DFT results

cubic Y2O3 [Ia-3], Al on Y's site next to Ge on Y's site, charge +1, on the Y site with 6 O at 2.28 Å and the Y site with 6 O at 2.25 to 2.33 Å; DFT (r2SCAN) (remark: such values missed their lab check, which had only other elements); initial-state Y 3d BE shift vs. pristine bulk (one atom at 5.2 Å from the defect center, lower-valued of 2 distinct environments there) 0.17 eV; initial-state chemical shift of the yttrium 3d binding energy, referenced to the perfect lattice, for the atom with the higher value of 2 distinct kinds lying 5.2 Å from the centre of the defect 0.57 eV